First-principles data

DFT-r2SCAN predicts that a neutral In vacancy in CuAu-I ordered InGaAs2 (P-4m2) (remark: unsure) has a net moment change per monovacancy (ΔM_vac) of 0.00 μB.
DFT-r2SCAN gives a neutral copper-site vacancy in Cu2 S2 Si1 Te2 Zn1 (C2, #5) a net moment change per monovacancy (ΔM_vac) of 0.00 μB.
r2SCAN+U predicts that a neutral vanadium-site vacancy in O1 V1 (Pmmn, #59) has a net moment change per monovacancy (ΔM_vac) of 2.14 μB.
DFT-r2SCAN gives a neutral Mo vacancy in LaMoO5 (P21/c) a net moment change per monovacancy (ΔM_vac) of 0.00 μB.
DFT-r2SCAN predicts that a neutral oxygen-site vacancy in Cu2 Mn5 Nd1 O12 (Immm, #71) (remark: 4f moments left out) has a net moment change per monovacancy (ΔM_vac) of 2 μB.
DFT-r2SCAN predicts that a neutral N vacancy in Ca7TiN6 (Ibam) has a net moment change per monovacancy (ΔM_vac) of 0.00 μB.
DFT-r2SCAN gives a neutral Nd vacancy in Nd4MgIr (F-43m) (remark: 4f moments left out) a net moment change per monovacancy (ΔM_vac) of 0.00 μB.
DFT-r2SCAN predicts that a neutral iron-site vacancy in Fe4 Mn1 Si2 V1 (R-3m, #166) has a net moment change per monovacancy (ΔM_vac) of -2 μB.
r2SCAN+rVV10 predicts that a neutral In vacancy in In3Te2Se2 (C2/m) has a net moment change per monovacancy (ΔM_vac) of 0.00 μB.
r2SCAN+rVV10 predicts that a neutral cadmium-site vacancy in Cd4 Te5 Zn1 (I-4, #82) has a net moment change per monovacancy (ΔM_vac) of 0.00 μB.
DFT-r2SCAN gives a neutral oxygen-site vacancy in Mo3 O10 Rb2 (C2/c, #15) a net moment change per monovacancy (ΔM_vac) of 2 μB.
r2SCAN+rVV10 predicts that a neutral sulfur-site vacancy in Cd1 Hg1 S1 Te1 (R3m, #160) has a net moment change per monovacancy (ΔM_vac) of 0.00 μB.
r2SCAN+rVV10 gives a neutral cadmium-site vacancy in Cd3 Hg2 S4 Se1 (I-4m2, #119) a net moment change per monovacancy (ΔM_vac) of 0.00 μB.
DFT-r2SCAN predicts that a neutral oxygen-site vacancy in Lu1 Na1 O6 Ti2 (Pmn21, #31) has a net moment change per monovacancy (ΔM_vac) of 1.53 μB.
DFT-r2SCAN gives a neutral Hf vacancy in Hf2RhIn (P4/mmm) a net moment change per monovacancy (ΔM_vac) of -3.04 μB.
r2SCAN+rVV10 predicts that a neutral cadmium-site vacancy in Cd2 Hg1 S1 Te2 (Cmc21, #36) has a net moment change per monovacancy (ΔM_vac) of 0.00 μB.
DFT-r2SCAN predicts that a neutral titanium-site vacancy in Rh1 Si1 Ti1 (Pnma, #62) has a net moment change per monovacancy (ΔM_vac) of 0.00 μB.
DFT-r2SCAN gives a neutral Ca vacancy in Ca3(BO3)2 (R-3c) a net moment change per monovacancy (ΔM_vac) of 1.9 μB.
r2SCAN+rVV10 gives a neutral antimony-site vacancy in K3 Sb1 Te3 (P213, #198) a net moment change per monovacancy (ΔM_vac) of 1 μB.
DFT-r2SCAN gives a neutral selenium-site vacancy in As3 Se1 Tm4 (I4/mmm, #139) (remark: 4f moments left out) a net moment change per monovacancy (ΔM_vac) of 0.00 μB.
DFT-r2SCAN predicts that a neutral In vacancy in La2InN (Cmcm) has a net moment change per monovacancy (ΔM_vac) of 0.00 μB.
DFT-r2SCAN predicts that a neutral nitrogen-site vacancy in Eu1 N1 Ni1 (Pnma, #62) has a net moment change per monovacancy (ΔM_vac) of 0.98 μB.
r2SCAN+rVV10 gives a neutral sulfur-site vacancy in spinel Lu2CdS4 a net moment change per monovacancy (ΔM_vac) of 0.00 μB.
r2SCAN+rVV10 gives a neutral selenium-site vacancy in Pd1 Rb2 Se2 (Immm, #71) a net moment change per monovacancy (ΔM_vac) of 0.00 μB.
DFT-r2SCAN gives a neutral Cu vacancy in Cu4CdP10 (R3m) a net moment change per monovacancy (ΔM_vac) of 0.00 μB.
DFT-r2SCAN predicts that a neutral Br vacancy in Sr2AsBr (R-3m) has a net moment change per monovacancy (ΔM_vac) of 1 μB.
DFT-r2SCAN predicts that a neutral copper-site vacancy in Ag1 Cd1 Cu1 Se4 Sn1 (I-4, #82) has a net moment change per monovacancy (ΔM_vac) of 0.00 μB.
r2SCAN+rVV10 predicts that a neutral cadmium-site vacancy in wurtzite CdTe has a net moment change per monovacancy (ΔM_vac) of 0.00 μB.
r2SCAN+rVV10 gives a neutral Se vacancy in Al2TeSe4 (I4/m) a net moment change per monovacancy (ΔM_vac) of 0.00 μB.
DFT-r2SCAN gives a neutral nitrogen-site vacancy in wurtzite-derived ZnSiN2 a net moment change per monovacancy (ΔM_vac) of 1 μB.
DFT-r2SCAN gives a neutral palladium-site vacancy in Ge2 La2 Pd5 (P4/mmm, #123) a net moment change per monovacancy (ΔM_vac) of 0.00 μB.
DFT-r2SCAN predicts that a neutral Ta vacancy in Ta3O6N (Cm) has a net moment change per monovacancy (ΔM_vac) of 1 μB.